As on N's site next to Ca on Ga's site in wurtzite GaN [P63mc] (charge +2, spin 1/2, about C1 symmetry, nucleus: Ga with 3 N at 1.91 to 1.93 Å and 1 As at 2.36 Å, 2.36 Å from the atom with the most spin) was studied in r2SCAN on HSE06 geometries (remark: the isotropic part lacks core polarization; in a test radical the isotropic part was over 25% off the all-electron value), where its isotropic hyperfine parameter a(⁶⁹Ga) equals -14.0 MHz and its ⁶⁹Ga anisotropic hyperfine parameter b (A∥ = a + 2b) equals 11.2 MHz. A Li_Ga-Fe_Ga pair in β-gallium(III) oxide [C2/m, monoclinic] (charge -2, spin 5/2, on the Ga site with 6 O at a mean 2.00 Å and the Ga site with 6 O at a mean 2.00 Å, about C1 symmetry, nucleus: Ga with 4 O at 1.79 to 1.88 Å, 3.23 Å from the atom with the most spin) was studied in PBEsol on HSE06 geometries (remark: the isotropic part lacks core polarization), where its isotropic hyperfine parameter a(⁶⁹Ga) equals 22.5 MHz and its ⁶⁹Ga anisotropic hyperfine parameter b (A∥ = a + 2b) equals 1.46 MHz.